Benchmark for Al2W3O12 (Pbcn)

### Density
| source | value | notes |
|---|---|---|
| r2SCAN meta-GGA | 5.06 g/cm³ | calculated |
| HSE06 hybrid DFT | 5 g/cm³ | calculated |
| r²SCAN+U | 5.05 g/cm³ | calculated |
| measured | 5080 kg/m³, or 5.08 g/cm³ | - |